First-principles data

Task: estimate the r²SCAN, harmonic result for orthorhombic YNiH4 in Cmcm (element: Ni).
Answer: root-mean-square displacement of Ni along one axis at 298 K by r2SCAN 0.088 Å

Task: estimate the r²SCAN, harmonic result for orthorhombic NbNiB2 in Pnma (element: Ni).
Answer: root-mean-square displacement of Ni along one axis at 298 K by r2SCAN 0.055 Å